According to r2SCAN meta-GGA, an O atom (of a hydroxyl; neighbours Zn at 1.98 Å (which has 4 O), Zn at 2.12 Å (4 O), Zn at 2.25 Å (3 O); H at 0.994 Å; 0.99 Å from the defect) at interstitial H (charge -1; as a hydroxyl; nearest metals Zn at 2.5 Å, Zn at 2.5 Å, Zn at 2.8 Å, Zn at 2.9 Å and Ga at 3.0 Å) in gallium zinc oxide (amorphous, 1 Ga per 5 Zn) (remark: such values missed their lab check; a learned potential made the glass; metals trap two of the electrons, and in HSE06 such forms are almost never as stable as charge +1; includes a lasting rearrangement of the glass) has a C_Q (e²qQ/h) of ¹⁷O of -4.12 MHz and a quadrupolar asymmetry parameter ηQ of 0.46.
At the r2SCAN meta-GGA level, an O atom (bonded to 3 Ga at 1.85 to 1.87 Å) in gallium zinc oxide (amorphous, 5 Ga per 1 Zn) (defect-free quenched configuration #8) (remark: such values missed their lab check; a learned potential made the glass) shows a C_Q (e²qQ/h) of ¹⁷O of 5.99 MHz and a quadrupolar asymmetry parameter ηQ of 0.03.
At the HSE06 on r²SCAN geometries level, an O atom (bonded to 4 In at 2.10 to 2.25 Å) in indium zinc oxide (amorphous, 5 In per 1 Zn) (defect-free quenched configuration #7) (remark: such values missed their lab check; a learned potential made the glass) shows a C_Q (e²qQ/h) of ¹⁷O of 0.82 MHz.
According to HSE06 on r²SCAN geometries, an O atom (bonded to 3 In and 1 Ga; 3.59 Å from the defect) at interstitial H (charge +1; as a hydroxyl; nearest metals In at 2.3 Å, Ga at 2.4 Å, Ga at 2.7 Å, In at 3.0 Å and In at 3.2 Å) in indium gallium oxide (amorphous, 2 In per 1 Ga) (remark: such values missed their lab check; a learned potential made the glass) has a C_Q (e²qQ/h) of ¹⁷O of -2.41 MHz.
According to r2SCAN meta-GGA, an O atom (bonded to 4 Zn at 2.01 to 2.11 Å) in indium zinc oxide (amorphous, 1 In per 5 Zn) (defect-free quenched configuration #6) (remark: such values missed their lab check; a learned potential made the glass) has a C_Q (e²qQ/h) of ¹⁷O of 2.75 MHz and a quadrupolar asymmetry parameter ηQ of 0.72.
At the HSE06 on r²SCAN geometries level, an O atom (bonded to 1 In, 1 Ga and 1 Zn; to 1 In, 2 Ga and 1 Zn without the defect; 2.70 Å from the defect) at interstitial H (charge -1; as H on metal; nearest metals Zn at 1.6 Å, In at 1.9 Å, Zn at 2.5 Å, Ga at 3.5 Å and Ga at 3.5 Å) in glassy InGaZnO4 (remark: such values missed their lab check; a learned potential made the glass; usually not the lowest form at this charge; the sign means little, as η is near 1) shows a C_Q (e²qQ/h) of ¹⁷O of 4.39 MHz.
At the HSE06 on r²SCAN geometries level, an O atom (bonded to 1 Ga and 3 Zn at 1.93 to 2.07 Å) in amorphous In-Ga-Zn oxide (In:Ga:Zn = 1:1:4) (defect-free, quenched sample 6) (remark: such values missed their lab check; a learned potential made the glass) shows a C_Q (e²qQ/h) of ¹⁷O of 1.77 MHz.
According to HSE06 on r²SCAN geometries, an O atom (bonded to 2 Ga and 2 Zn; 3.65 Å from the defect) at interstitial H (charge -1; as a hydroxyl; nearest metals Zn at 2.4 Å, Zn at 2.4 Å, Zn at 2.4 Å, Zn at 2.7 Å and Ga at 2.9 Å) in gallium zinc oxide (amorphous, 1 Ga per 2 Zn) (remark: such values missed their lab check; a learned potential made the glass; it may ionize in a larger cell; metals trap two of the electrons, and in HSE06 such forms are almost never as stable as charge +1; includes a lasting rearrangement of the glass) has a C_Q (e²qQ/h) of ¹⁷O of 2.89 MHz.